DFT results

Mg₄IrCu₂ (R-3m, no. 166) / r²SCAN / shortest Mg–Cu bond length: 2.57 Å / shortest Mg–Ir bond length: 2.70 Å
Co₂Rh₄Pt₃ (C2/m, no. 12) / r²SCAN / Fermi-level DOS projected onto Co 3d orbitals (per eV per Co atom): 0.92 / Fermi-level DOS projected onto Rh 4d orbitals (per eV per Rh atom): 1.16 / Fermi-level DOS projected onto Pt 5d orbitals (per eV per Pt atom): 0.72
Rb₃Sc₃PaS₈ (R-3m, no. 166) / r²SCAN+rVV10 / ab-plane hole mass: 18 m_e
Pd₈Cu₂Sn (C2/m, no. 12) / r²SCAN / elastic constant C11: 259 GPa / elastic constant C12: 151 GPa / elastic constant C13: 113 GPa / elastic constant C22: 215 GPa / elastic constant C23: 151 GPa / elastic constant C33: 263 GPa
NaCuRhF6 (P42nm) / r²SCAN / average electron effective mass: 13.00 m_e
YAsO3 (R-3) / r²SCAN+rVV10 / principal component of the electric field gradient at the oxygen site: 8.78 ×10²¹ V/m² / oxygen electric field gradient (EFG) asymmetry parameter: 0.13 / absolute value of the nuclear quadrupole coupling constant of oxygen: 5.44 MHz / highest nuclear quadrupole resonance frequency of oxygen: 1.63 MHz
LaPdScTe₃ (P2₁/m, no. 11) / r²SCAN+rVV10 / intraband plasma frequency: 0.64 eV / root-mean-square Fermi velocity: 2.77 ×10⁵ m/s / ρ0 × λ: 350 ×10⁻¹⁶ Ω m² / minimum plasma energy ħω_p: 0.37 eV / Drude plasma energy (maximum over directions): 0.79 eV / ρλ product along the best axis: 242 ×10⁻¹⁶ Ω m²
Cr2Ni9Ge (P4/mmm) / r²SCAN / colour parameter L*: 85 / CIELAB a*: -1 / CIE 1976 b* coordinate: 4 / CIE 1976 a,b chroma: 4
Pt6Cu5B (Immm) / r²SCAN / imaginary part of the interband dielectric function at 3 eV: 13 / imaginary part of the interband dielectric function at 5 eV: 6.0
Li₂BaNpF₈ (C2, no. 5) / r²SCAN / energy above the hull (EAH): 22 meV/atom / cohesive energy per atom: 5.16 eV/atom / mass density: 5.32 g/cm3 / formation energy with SOC: -3.775 eV/atom
antiperovskite Fe₃PtN / r²SCAN / imaginary part of the interband dielectric function at 3 eV: 16 / imaginary part of the interband dielectric function at 5 eV: 11
TiMn₁₂ (P-4m2, no. 115) / r²SCAN / mean Ti Bader volume: 13.6 Å^3 / mean Mn Bader volume: 15.0 Å^3
Ba₄CaB₃N₆ (Im-3m, no. 229) / r²SCAN / average Bader charge of Ba: 1.37 e / average Bader charge of Ca: 1.52 e / average Bader charge of B: 2.06 e / average Bader charge of N: -2.20 e
C14H20N2S2 (P-1) / r²SCAN+rVV10 / formation enthalpy: -0.07 eV/atom
AmTi₂O₆ (C2/m, no. 12) / HSE / calculated smallest direct gap: 2.78 eV
Ba2Ir2Si2B (C2/m), 193Ir Mössbauer spectrum / r²SCAN / Ir isomer shift relative to Ir metal: 1.15 mm/s